r²SCAN shifted to the HSE06 gap gives Ca8In2SiN4 (space group Ibam, #72) a na(589 nm) of 2.61, a real part of the refractive index for E ∥ b at 589 nm of 3.16 and a n (E ∥ c, λ = 589 nm) of 2.46.

r²SCAN shifted to the HSE06 gap gives In3GaN4 (space group Cm, #8) a computed E_onset − Eg of 0.06 eV, a lowest photon energy with direct absorption coefficient α_dir ≥ 10 μm⁻¹ of 2.29 eV, an α at 589 nm (direct transitions only) of 9.1 per μm and a maximum theoretical PV efficiency for a 0.5-micrometer-thick absorber (direct absorption only) of 30.1 %.

r2SCAN predicts that Y2ScSn2 (space group P4/mbm, #127) has a bulk modulus of 71 GPa.

r2SCAN gives PdAu3Zn8 (space group P1, #1) a Pd 4d PDOS at EF (states/eV/Pd atom) of 0.15, an Au 5d PDOS at EF (states/eV/Au atom) of 0.059 and a Zn 3d PDOS at EF (states/eV/Zn atom) of 0.005.

r²SCAN+rVV10 shifted to the HSE06 gap gives C11H14N3O5P (space group P-1, #2) a n∞ of 1.68, an electronic part of the relative permittivity (εel) of 2.82, an optical constant n at 589 nm of 1.71, a static electronic birefringence of 0.257, a birefringence Δn at 589 nm of 0.284 and an Abbe number Vd of 35.

r²SCAN+rVV10 predicts that C20H12Cd3N2O12 (space group P-1, #2) has a per-atom electron population of the occupied N(2p) states of 3.7, an occupied N 2p band center relative to the valence band maximum of -5.48 eV, a per-atom electron population of the occupied H(1s) states of 0.6, an occupied H 1s band center relative to the valence band maximum of -5.89 eV, a per-atom electron population of the occupied Cd(4d) states of 10 and an occupied Cd 4d band center relative to the valence band maximum of -6.95 eV.

r²SCAN+rVV10 gives KTlB2Cl8 (space group R-3) an average volume per atom of 25.0 Å³/atom.

r²SCAN+rVV10 predicts that KAgSbSe3 (space group P2_1/m, #11) has a mean Bader basin volume V_Bader of K of 21.3 Å³, a mean Bader basin volume V_Bader of Ag of 19.6 Å³, a mean Bader basin volume V_Bader of Sb of 20.4 Å³ and a mean Bader basin volume V_Bader of Se of 33.7 Å³.

HSE06 gives Li2AgBr2Cl (space group Cmc2_1, #36) a computed bandgap energy of 4.61 eV.

r²SCAN+rVV10 gives La6As2N (space group P2_1/c, #14) a La–N nearest-neighbor distance of 2.49 Å and a La–As nearest-neighbor distance of 3.10 Å.

r²SCAN+rVV10 predicts that KAgTiTe3 (space group P2_1/m, #11) has a formation enthalpy of -0.80 eV atom⁻¹.

r²SCAN+U predicts that Rb2MnU3O11 (space group R-3c) has an EFG Vzz (Rb) of 0.194 ×10²¹ V/m², an asymmetry parameter of the electric field gradient at Rb of 0.00, a Rb quadrupolar coupling magnitude of 0.626 MHz, a Rb NQR frequency ν_NQR (highest line) of 0.313 MHz, an EFG Vzz (Mn) of -0.29 ×10²¹ V/m² and an asymmetry parameter of the electric field gradient at Mn of 0.00.

r2SCAN gives MgScTa2N4 (space group P2/m, #10) an ε2^inter(0.5 eV) of 17, an ε2^inter(0.75 eV) of 14, an ε2^inter(1 eV) of 7.9, an ε2^inter(1.25 eV) of 4.0, an ε2^inter(1.5 eV) of 2.7 and an ε2^inter(2 eV) of 4.5.

HSE06 gives K2SrThSe4 (space group P2/m, #10) a computed bandgap energy of 2.75 eV.

r2SCAN predicts that MgTaF6 (space group P-1, #2) has a ratio of bulk to shear moduli (K/G) of 0.62, a longitudinal acoustic velocity of 3.36 km s⁻¹, a transverse elastic wave velocity vt of 2.40 km s⁻¹, an average speed of sound of 2.60 km s⁻¹, a Debye temperature θD of 321 K and a minimum phonon thermal conductivity of 0.78 W/(m·K).

r2SCAN predicts that LaRuAsF (space group P4/nmm, #129) has a magnetic moment per atom of 0.06 μ_B/atom.

r²SCAN+rVV10 gives LiHI3 (space group P-1) a hole effective mass at 12° from the b axis of 0.87 m_e, a hole effective mass mh* at 12° from [100] of 1.3 m_e and a hole effective mass at 9 degrees from the direction perpendicular to the ab plane of 5.3 m_e.

r2SCAN gives Sr4Al6MoO16 (space group I-4m2, #119) a bulk modulus of 94 GPa.

r²SCAN+rVV10 gives Sr2YGeSe5 (space group Cmc21) a Drude plasma energy ħΩ_p of 2.14 eV, an rms Fermi velocity ⟨v_F²⟩^(1/2) of 10.0 ×10⁵ m/s, a ρλ of 108 ×10⁻¹⁶ Ω m², a minimum unscreened plasma frequency of 0.08 eV, a largest principal plasma frequency of 3.71 eV and a resistivity × MFP along the best axis of 36.3 ×10⁻¹⁶ Ω m².

r2SCAN predicts that InTaF6 (space group P1, #1) has a mean Bader basin volume V_Bader of In of 28.6 Å³, a mean Bader basin volume V_Bader of Ta of 8.6 Å³ and a mean Bader basin volume V_Bader of F of 15.6 Å³.

r²SCAN+rVV10 shifted to the HSE06 gap predicts that RhPS4 (space group P-1, #2) has a n∞ of 2.73, an electronic part of the relative permittivity (εel) of 7.47, an optical constant n at 589 nm of 3.14, a static electronic birefringence of 0.722, a birefringence Δn at 589 nm of 1.022 and a lowest photon energy with direct absorption coefficient α_dir ≥ 1 μm⁻¹ of 2.25 eV.

r²SCAN+rVV10 predicts that LiAgHgBr4 (space group Imma, #74) has a Bader partial charge averaged over Li sites of 0.91 e, a Bader partial charge averaged over Ag sites of 0.54 e, a Bader partial charge averaged over Hg sites of 0.72 e and a Bader partial charge averaged over Br sites of -0.54 e.

r2SCAN predicts that SrMgAu (space group P4/nmm) has an average volume per atom of 26.8 Å³/atom.

r2SCAN gives HfNi6Si4 (space group P-6m2, #187) a density of states at the Fermi level with spin-orbit coupling of 0.66 per eV per atom and a spin-orbit-corrected cohesive energy E_coh of 5.37 eV atom⁻¹.

r2SCAN gives LaHf2N3 (space group P-3m1, #164) a maximum ρλ over the transport axes of 19.3 ×10⁻¹⁶ Ω m².

r²SCAN+rVV10 predicts that C9H10N4O4 (space group P-1, #2) has a dE_g/dP of -69.7 meV/GPa, a computed derivative of the band gap with respect to ln V of 0.89 eV, a computed direct-gap volume deformation potential aV of 0.88 eV and an inverse volume compressibility of 12.8 GPa.

r2SCAN predicts that AgNO3 (space group R3c, #161) has an EFG Vzz (Ag) of 3.23 ×10²¹ V/m², an asymmetry parameter of the electric field gradient at Ag of 0.00, an EFG Vzz (N) of -1.24 ×10²¹ V/m², an asymmetry parameter of the electric field gradient at N of 0.00, a N quadrupolar coupling magnitude of 0.611 MHz and a N NQR frequency ν_NQR (highest line) of 0.459 MHz.

r2SCAN gives BaAu6Ga (space group R-3m, #166) an average volume per atom of 22.6 Å³/atom.

r2SCAN gives Y3Pt2CuIn3 (space group P-62m) a R at λ = 450 nm of 47 %, a R at λ = 550 nm of 53 %, a R at λ = 633 nm of 54 % and a R at λ = 650 nm of 55 %.

r²SCAN+rVV10 predicts that Ba3Tl4Sb4 (space group Immm, #71) has a Drude plasma energy ħΩ_p of 2.39 eV, an rms Fermi velocity ⟨v_F²⟩^(1/2) of 6.38 ×10⁵ m/s, a ρλ of 59.1 ×10⁻¹⁶ Ω m², a minimum unscreened plasma frequency of 1.93 eV, a largest principal plasma frequency of 2.83 eV and a resistivity × MFP along the best axis of 45.9 ×10⁻¹⁶ Ω m².

r2SCAN gives V2Fe2Co2GeSi (space group P-4m2, #115) an EFG Vzz (Ge) of 0.23 ×10²¹ V/m², an asymmetry parameter of the electric field gradient at Ge of 0.00, a Ge quadrupolar coupling magnitude of 1.11 MHz, a Ge NQR frequency ν_NQR (highest line) of 0.184 MHz and an EFG Vzz (Si) of 0.02 ×10²¹ V/m².

r2SCAN gives La2MgAlN (space group P4/mmm, #123) a real relative permittivity (n² − k²) at 633 nm of 2.3 and an ε″(633 nm) of 19.